Simulation summary

formula; space group; functional; mean lattice thermal conductivity at 300 K [W/(m K)]; mean lattice thermal conductivity at 300 K with a single isotope of each element [W/(m K)]
orthorhombic Cd2HgTe3; Cmc21; PET-OMAD-S (machine-learned potential); 1.087; 1.090